Ba2SrC6F5 (P63/mmc), (0001) surface by DFT-r2SCAN -> E$_{surf}$ 0.4 J/m^2